Computed values

Compound, Space group, Method, Remark, Calculated band gap [eV]
BaCaZnSb2, Cmc21, DFT-LDA, doubtful: the gap is so narrow that the bands may be crossed or inverted, 0.10
Li3YAs2 (lithium yttrium arsenide), "C2/m, #12", DFT-LDA, doubtful: the gap is so narrow that the bands may be crossed or inverted, 0.07